Formula & Space group & System & Functional & Remark & Defect formation energy [eV] \\
\hline
scheelite-type silver perrhenate & - & neutral Ag vacancy defect, 48-atom cell, from the pure elements & GGA-PBEsol & doubtful: it includes the strain energy of another functional's geometry & 1.20 \\
hexagonal B$_4$ReRu & P$\bar{6}$m2 & neutral Ru vacancy defect, 24-atom cell, from the pure elements & DFT-LDA & doubtful: it includes the strain energy of another functional's geometry & 4.49 \\
SiC & Cmmm & neutral F interstitial, 28-atom cell, C-rich & PBE+D3(BJ) & - & -1.70 \\
rhombohedral AlGaO$_3$ & R3c & neutral Al vacancy defect, 40-atom cell, from the pure elements & DFT-LDA & doubtful: it includes the strain energy of another functional's geometry & 12.49 \\
triclinic Ge$_7$Si$_5$ & P1 & neutral Ge vacancy defect (site 2 of 7), 24-atom cell, Si-rich & vdW-DF & doubtful: it includes the strain energy of another functional's geometry & 2.60 \\
monoclinic ordered In$_{0.8}$Ga$_{0.2}$P$_{0.6}$As$_{0.4}$ & Cm & neutral Ga-on-In antisite (site 1 of 4), 30-atom cell, from the pure elements & GGA-PBEsol & - & -0.24 \\
trigonal Mg$_3$Sb$_2$ (magnesium antimonide) & P$\bar{3}$m1 & neutral Mg vacancy defect (7-fold site), under -1.5% of biaxial strain in the (0001) plane, 45-atom cell, Mg-rich & optB86b-vdW & doubtful: it includes the strain energy of another functional's geometry & 1.48 \\
trigonal B$_2$NP & P3m1 & neutral N-on-P antisite, 36-atom cell, from the pure elements & r²SCAN & doubtful: it includes the strain energy of another functional's geometry & -1.91 \\
rhombohedral CHf$_2$O & R$\bar{3}$m & neutral O self-interstitial, 28-atom cell, from the pure elements & GGA-PBEsol & - & -3.13 \\
orthorhombic O$_8$TiVW$_2$ & Immm & neutral Ti-on-W antisite, 36-atom cell, from the pure elements & r²SCAN & not the ground state; doubtful: it includes the strain energy of another functional's geometry & -3.23 \\
trigonal ordered W$_{0.5}$Mo$_{0.5}$S$_{1.5}$Te$_{0.5}$ & P3m1 & neutral S-on-Te antisite, 24-atom cell, from the pure elements & r2SCAN+rVV10 & doubtful: it includes the strain energy of another functional's geometry & -1.67 \\
orthorhombic BCoNi & Fmmm & neutral Ni vacancy defect, under -2.4% of biaxial strain in the (100) plane ({001} on the underlying tetragonal axes), 24-atom cell, from the pure elements & GGA-PBEsol & - & 1.42 \\
orthorhombic germanium selenide & - & neutral Ge-on-Se antisite, 32-atom cell, Se-rich & rVV10 & - & 2.55 \\
PtS$_2$ (platinum disulfide) & - & neutral S-on-Pt antisite in a sheet, 36-atom cell, Pt-rich & GGA-PBE & - & 3.25 \\
MoMn2Si & Fm-3m & neutral Mn-on-Si antisite, 32-atom cell, from the pure elements & rev-vdW-DF2 & doubtful: it includes the strain energy of another functional's geometry & 1.14 \\
In3GaSe4 & P3m1 & neutral Cu interstitial, 32-atom cell, from the pure elements & PBE+D3(BJ) & doubtful & 1.48 \\
monoclinic GeN$_2$OSi & Cc & neutral N self-interstitial, 30-atom cell, from the pure elements & DFT-LDA & - & 3.33 \\
monoclinic Cd$_6$S$_3$Se$_2$Te & Cm & neutral Cd vacancy defect (site 6 of 6), 36-atom cell, from the pure elements & PBEsol+D3(BJ) & doubtful: it includes the strain energy of another functional's geometry & 3.61 \\
rutile SnO2 & P42/mnm & neutral Li interstitial, 24-atom cell, O-rich & r²SCAN & doubtful: it includes the strain energy of another functional's geometry & -0.57 \\
tetragonal ordered PbZr$_{0.5}$Ti$_{0.5}$O$_3$ & P4mm & neutral Pb vacancy defect, 30-atom cell, from the pure elements & AM05 & doubtful: it includes the strain energy of another functional's geometry & 4.09 \\
α-germanium nitride & - & neutral N self-interstitial, 28-atom cell, N-rich & RPBE & doubtful: it includes the strain energy of another functional's geometry & 5.15 \\
CuInAlO4 & R3m & neutral Al-on-Cu antisite, 28-atom cell, from the pure elements & BLYP & doubtful: it includes the strain energy of another functional's geometry & -6.86 \\
defect chalcopyrite HgIn$_2$Te$_4$ & - & neutral H interstitial, 35-atom cell, from the pure elements & PET-OMat-S+D3(BJ) (machine-learned potential) & - & 0.66 \\
GaAl3As3Sb & R3m & neutral As-on-Ga antisite, 32-atom cell, from the pure elements & GGA-PBEsol & - & 1.56 \\